Simulation summary

Formula  Space group  System  Method  Remark  Result
AlGa$_{2}$As$_{2}$Sb  P3m1, #156  +1.5% uniaxial strain along [11-20]  r2SCAN meta-GGA  without LO-TO splitting  highest Γ-point phonon frequency 335 cm⁻¹
Ti$_{7}$HfSi$_{8}$  Cm, #8  -0.8% uniaxial strain along [010]  r2SCAN meta-GGA  -  lattice constant a 10.06 Å; cell parameter along the b axis 7.245 Å; unit-cell parameter c 6.586 Å; mass density 5.105 g/cm³; nearest-neighbor distance averaged over all atoms 2.478 Å; distance from silicon to the closest atom in its first coordination shell 2.357 Å
Ge$_{2}$Bi$_{2}$S$_{2}$Te$_{3}$  Cm, #8  -  r2SCAN meta-GGA  -  calculated lowest direct bandgap 0.809 eV
Ga$_{3}$Au$_{3}$Hf$_{2}$  Amm2, #38  -1.6% uniaxial strain along [001]  DFT (PBEsol)  -  DOS near E$_{F}$ (about ±0.2 eV) 0.503 states/eV per atom; E(ε) − E(0) 1.536 meV atom⁻¹; uniaxial stress (tension positive) -1.702 GPa
CrW$_{7}$  C2/m, #12  -  GFN1-xTB (tight binding)  -  bulk elastic modulus 280 GPa
NiCo$_{2}$W$_{3}$  P$\bar{3}$m1, #164  -  vdW-DF-cx  -  DOS near E$_{F}$ (about ±0.2 eV) 0.953 states/eV per atom
SnTi$_{2}$CdO$_{6}$  R3, #146  +1.8% shear strain between [0001] and [11-20]  DFT (PBEsol)  -  calculated lowest direct bandgap 1.836 eV
nickeline (NiAs)  P6$_{3}$/mmc, #194  started as P63/mmc  SevenNet-l3i5 (machine-learned potential)  -  structural energy difference relative to the Cmc21 form 0.000 meV atom⁻¹
Ti$_{2}$ZrHfN$_{4}$  Pmmm, #47  -  DFT (PBEsol)  -  DOS near E$_{F}$ (about ±0.2 eV) 0.399 states/eV per atom; G$_{H}$ 178.3 GPa; E$_{VRH}$ 441.4 GPa; Poisson's ratio (Hill) 0.237; polycrystalline P-wave velocity 7.918 km/s; aggregate shear-wave velocity V$_{S}$ 4.646 km/s
GeSb$_{2}$S$_{4}$  R$\bar{3}$m, #166  +0.5% biaxial strain in the (0001) plane  r2SCAN+rVV10  -  ε$_{⊥}$ (normal to the (0001) plane) -0.433 %
Cs2WI6  Fm-3m  -  r2SCAN meta-GGA  -  DOS near E$_{F}$ (about ±0.2 eV) 1.234 states/eV per atom; G$_{H}$ 5.72 GPa; E$_{VRH}$ 14.64 GPa; C$_{11}$ 15.97 GPa; C$_{12}$ 8.66 GPa; C$_{44}$ 7.71 GPa
ZnMn$_{6}$GeC$_{2}$  P4/mmm, #123  -  MACE-MPA-0 (machine-learned potential)  -  volume 11.5 A^3/atom
CeLaH$_{6}$  R$\bar{3}$m, #166  -  MACE-MPA-0 (machine-learned potential)  -  bulk elastic modulus 77 GPa
YNaAsBr  R3m, #160  at 6 GPa  BLYP  -  volume 25.0 A^3/atom
TaScO$_{4}$  Cmmm, #65  -3.6% biaxial strain in the (001) plane  PBE0  -  calculated electronic band gap 4.92 eV
Ga$_{3}$Te$_{2}$S  P$\bar{3}$m1, #164  -  SevenNet-l3i5 (machine-learned potential)  -  volume 23.9 A^3/atom